At the transition-state theory on r2SCAN+rVV10 (no better than guessing on published processes) level, the initial uptake of tetrakis(dimethylamido)hafnium with no inhibitor on W(110), with half a layer of O in threefold hollows (2×1) versus amorphous HfO2 with 6.7 OH per nm² (gas-phase precursor at a pressure of 10 Pa) (remark: this method missed its lab check on sticking probabilities; first steps on ideal surfaces, not a film's selectivity; one patch of a glass that a learned potential made; this approach missed its lab check on selectivity; uptake on O-covered W may be too high) shows a log10 of the uptake rate on O-covered W over that on HfO2 (150 °C) of 0.0, a log10 of the uptake rate on O-covered W over that on HfO2 (250 °C) of 0.0 and a log10 of the uptake rate on O-covered W over that on HfO2 (350 °C) of 0.0.